Calculated properties

| Crystal | Space group | System | Functional | Remark | Result |
|---|---|---|---|---|---|
| OH-terminated anatase TiO$_2$(001) (4.7 terminal OH nm⁻²) | - | surface O atom (bonded to 2 Ti, and to Hf of the adsorbate; 1.1 Å below the adsorbate-free surface's top heavy atom) beside intact adsorbed Hf(OMe)4, at a coverage of 0.78/nm² | r2SCAN+rVV10 | the real surface's full reconstruction is left out | shortest bond length O-Ti 1.83 Å; longest bond length O-Ti 2.03 Å; bond length O-Hf (to the adsorbate) 2.12 Å |
| hafnium(IV) oxide (HfO$_2$) | No. 29 | Al–N defect pair (Al$_{\mathrm{Hf}}$–N$_{\mathrm{O}}$), -1 charge state, spin-1/2, at the O site with 3 Hf neighbors at an average distance of 2.10 Å, near-C1 symmetry | PBEsol on HSE06 geometries | the electron may be partly the host's own | net spin on all the Al atoms 0.00 electrons; net spin on all the Hf atoms 0.00 electrons; net spin on all the N atoms 0.80 electrons; net spin on all the O atoms 0.21 electrons |
| Sb monomer at a close-packed step on Al(100) | - | - | r2SCAN+rVV10 | - | energy at the step's foot relative to the terrace 0.004 eV |
| Nb monomer at a close-packed step on Ag(100) | - | - | RPBE | the adatom is metastable, as it's lower once it enters or rearranges the surface | energy at the step's foot relative to the terrace -0.429 eV |
| ZrSiO4 | I41/amd | Al on Si's site next to interstitial H, in its lowest form at each charge | DD-r2SCAN | the pair may not be bound; not checked against measurements | lowest principal value of the elastic dipole (positive if it expands the crystal) (charge -2, Fermi level at the valence band top) 6.4 eV; middle principal value of the elastic dipole (positive if it expands the crystal) (charge -2, Fermi level at the valence band top) 10.5 eV; highest principal value of the elastic dipole (positive if it expands the crystal) (charge -2, Fermi level at the valence band top) 27.8 eV |
| attack of the HO$_2$⁻ anion on the Si-N bond of the silicon nitride model cluster Si(NH$_2$)$_2$(OH)-N(SiH$_3$)$_2$ in aqueous solution, cleaving it with the O-O bond of the anion preserved | - | 3 added explicit waters, c(etchant) = 1 mol/L, along the associative path | ωB97M-V/SMD//B3LYP-D4 | this method missed its lab check; ωB97M-V's Si-N barriers are far below those from measured etch rates | Gibbs energy barrier at 25 °C (largest rise from the reactants or any minimum reached first) 56.0 kJ/mol; log10 of the Eyring rate per bond in s⁻¹ (25 °C, 1 mol/L of etchant) 3.0; log10 of the second-order Eyring rate constant per bond in L mol⁻¹ s⁻¹ (25 °C, dilute limit) 3.0 |
| cadmium(II) telluride (CdTe) | - | Zr atom occupying a Cd lattice site (Zr$_{\mathrm{Cd}}$) | G₀W₀@r2SCAN + r2SCAN+rVV10 relaxation energies | spin-orbit coupling matters here, and is left out; less sure for a partly filled d or f shell; not converged with the cell's size; not checked against measurements | transition level above valence band (+2/+1) 1.16 eV |
| amorphous In-Ga-O with In:Ga = 3:1 | - | In atom (bonded to 6 O; 3.64 Å from the defect) at an O vacancy (charge +2; the missing O was bonded to 3 In and 1 Ga; nearest metals In at 2.1 Å, In at 2.2 Å, In at 2.6 Å, Ga at 2.6 Å and In at 3.6 Å) | r²SCAN | not checked against measurements; a learned potential made the glass; without the cell's charged background, about 0.2 eV higher per unit of positive charge; with the core hole its sign may differ | initial-state In 1s binding-energy shift (relative to its element's mean in the defect-free film) -0.17 eV; initial-state In 1s binding-energy shift (relative to the same atom without the defect) 0.12 eV |
| interstitial H in amorphous In-W oxide (In:W = 14:1) | - | 156-atom sample no. 4, Fermi level at the conduction band minimum, against ½H2 | HSE06 (relaxed in HSE06) | a learned potential made the glass; the activation energy is too high, to judge by measurements on In-Ga-Zn oxides | lowest formation energy plus long-range migration barrier (charge +1) -0.29 eV |
| amorphous As2Se3 | - | reaction As-As + HCl → As-Cl + H-As of one molecule with one As-As bond, at one 2.5 Å bond picked as typical, with the attacked As bonded to 2 Se and 1 As, and the leaving As to 2 Se and 1 As at angles of 89° and 101° to the bond | r2SCAN+rVV10 | a learned potential made the glass | zero-point correction to the energy of the molecule beside the bond before it reacts (relative to the free gas and the empty glass) 0.03 eV; zero-point correction to the reaction energy (from the free gas and the empty glass) 0.05 eV |
| gaseous PtHMe(cod) | - | name: (1,5-cyclooctadiene)hydrido(methyl)platinum | G0W0@ωB97X-D3(BJ)//ωB97X-D3(BJ) | not checked against measurements | binding energy of occupied level 1 (counted from the highest, with levels of like energy grouped) 8.0 eV; binding energy of occupied level 2 (counted from the highest, with levels of like energy grouped) 8.9 eV; binding energy of occupied level 3 (counted from the highest, with levels of like energy grouped) 9.1 eV; binding energy of occupied level 4 (counted from the highest, with levels of like energy grouped) 9.2 eV; binding energy of occupied level 5 (counted from the highest, with levels of like energy grouped) 9.2 eV; binding energy of occupied level 6 (counted from the highest, with levels of like energy grouped) 11.4 eV |
| aqueous-phase In–N bond scission by HF + H$_3$O⁺ in the InN model cluster InCl$_2$(H$_2$O)-NHIn(OH)$_2$(H$_2$O) | - | route starting with metal binding of the new group, in 1 M pre-associated etchant with 3 extra explicit solvent waters | ωB97M-V/SMD//B3LYP-D4 | this method missed its lab check; the metal has fewer neighbors than in many solids, so may react far more easily than its film; the metal may hold too few waters; ωB97M-V's barriers on metals are below measured ones; forms with a further bridge, which can be much lower, were left out | Gibbs energy barrier at 25 °C (largest rise from the reactants or any minimum reached first) 63.6 kJ/mol; log10 of the Eyring rate per bond in s⁻¹ (25 °C, 1 mol/L of preassociated etchant) 1.7 |
| MoF$_6$* on B-precovered Mo(321), 16.2 B nm⁻² | - | supercell area of 1.11 nm² | rev-vdW-DF2 | this method missed its lab check on clean surfaces; the search may have missed a lower arrangement of the layer | adsorption energy (negative if bound) -2.00 eV |
| H_i close to the Ge(001)–SiO$_2$ boundary | - | z = 1.0 Å into a-SiO$_2$ (z = 0 at interface 2), nearest bonded atoms 1 O at q = +1 and 1 O at q = -1 | TASK | one site in one model; includes a wider rearrangement of the stack; the H stays a proton, with its electrons on the stack's own atoms; the same calculation in HSE06 missed its lab check | effective correlation energy U (charge 0) 0.35 eV |
| monoclinic ZrO2 | P21/c | Mn on Zr's site, charge +1, spin 2, about C1 symmetry, nucleus: O with 1 Mn at 2.05 Å and 2 Zr at 2.36 to 2.37 Å, 2.05 Å from the atom with the most spin | DD-PBE0 on HSE06 geometries | - | isotropic ¹⁷O hyperfine coupling a -11.6 MHz; axial ¹⁷O hyperfine coupling b (A∥ = a + 2b) -31.5 MHz; quadrupole coupling eQVzz/h of ¹⁷O -13.2 MHz; net spin on the atom (in its Voronoi cell) 0.844 electrons |
| ruthenium monoaluminide (RuAl) | No. 221 | interstitial N paired with Cu substituting for Ru, CsCl structure type, 108-site supercell model, r = 2.18 Å, 2 common host neighbors, N next to 2 Al and 3 Ru | PBEsol on rescaled r2SCAN geometries | not checked against measurements | binding energy (positive if they attract) -0.253 eV |
| amorphous La2Si2O7 | - | reaction Si-O + H2 → Si-H + H-O of one molecule with one Si-O bond, at one 1.61 Å bond picked as typical, with the attacked Si bonded to 4 O, and the leaving O to 1 Si and 2 La at angles of 100° and 143° to the bond, at the transition state | r2SCAN+rVV10 | a learned potential made the glass; the attacked bond doesn't fully break | Bader charge of the attacked Si 3.18 e; Bader charge of the leaving O -1.46 e; Bader charge of the molecule's attacking H -0.57 e; Bader charge of the transferred H 0.49 e |
| reaction Cu(hfac)(cod)* → Cu(cyclo[CH2CH2CHCHCH2CHCHCH])(hfac)* + H* on Al-terminated θ-CuAl2(001) precovered with 13.7 H per nm² | - | 1.83 nm² cell, cod: 1,5-cyclooctadiene, hfac: hexafluoroacetylacetonate | harmonic transition-state theory on r2SCAN+rVV10//rev-vdW-DF2 | the same calculation in rev-vdW-DF2 missed its lab check on clean surfaces' barriers; the surface itself rearranges; the layer rearranges into a higher form than its reference, and a lower one may exist; an adsorbed state may be short-lived; it may split as it lands; may include a further rebuilding of the surface; may be too fast, as any rise to the separated fragments isn't counted | log10 of the forward rate constant in s⁻¹ (200 °C) -7.6; log10 of the forward rate constant in s⁻¹ (300 °C) -4.0; log10 of the forward rate constant in s⁻¹ (400 °C) -1.4 |
| the reaction Ti(C6H6)2(g) + SiH3N(CH3)2(g) → TiSi(s) + 2 C6H6(g) + CH3NCH2(g) + 2 H2(g) | - | - | RPBE//rev-vdW-DF2 | this method missed its lab check, putting depositions too far uphill | electronic reaction energy -0.75 eV; reaction free energy with each gas at 1 bar (200 °C) -2.74 eV; reaction free energy with each gas at 1 bar (300 °C) -3.10 eV; reaction free energy with each gas at 1 bar (400 °C) -3.47 eV |
| CH$_3$C(O)O* → CH$_2$C(O)O* + H* on Pt(111) | - | - | harmonic transition-state theory on r2SCAN+rVV10//rev-vdW-DF2 | the same calculation in rev-vdW-DF2 missed its lab check on barriers | log10 of the forward rate constant in s⁻¹ (200 °C) -0.7; log10 of the forward rate constant in s⁻¹ (300 °C) 1.5; log10 of the forward rate constant in s⁻¹ (400 °C) 3.1; log10 of the backward rate constant in s⁻¹ (300 °C, per site at unit coverages) 4.8 |
| N2 adsorbed on Al/Cu-terminated η2-CuAl(001) (axes b < c < a) | - | - | rev-vdW-DF2 | - | shortest bond from adsorbate N to surface Al 2.05 Å; N-N bond length within the adsorbate 1.11 Å |
| a-InGaZnO (In:Ga:Zn = 2:3:1) | - | O atom (bonded to 2 Ga; to 1 In and 2 Ga without the defect; 1.41 Å from the defect) at interstitial H (charge -1; as a hydroxyl; nearest metals Ga at 2.4 Å, Ga at 2.5 Å, In at 2.6 Å, Ga at 2.8 Å and In at 3.2 Å) | r²SCAN | such values missed their lab check; a learned potential made the glass; the structure isn't a minimum in HSE06; metals trap two of the electrons, and in HSE06 such forms are almost never as stable as charge +1 | quadrupole coupling C_Q of ¹⁷O -4.03 MHz; field-gradient asymmetry η 0.81 |
| bare Cu(110) | - | ordered monolayer of the amine C4H11N (R-NH2 → RNH2*, R = butyl), 5.58 molecules per nm², 1 per cell | r2SCAN+rVV10 on rev-vdW-DF2 geometries | not checked against measurements | work function of the uncoated surface 4.55 eV |
| single Br atom on free-standing 1L h-BN with a single B vacancy rimmed by 3 substitutional O atoms | - | - | r2SCAN+rVV10 | r2SCAN+rVV10 missed the one such barrier measured; bonds of the sheet break open | energy relative to the free atom (at the transition state for passing through) 4.37 eV; energy relative to ½ Br2 (at the transition state for passing through) 5.52 eV; energy relative to an adatom on the pristine sheet (at the transition state for passing through) 4.89 eV |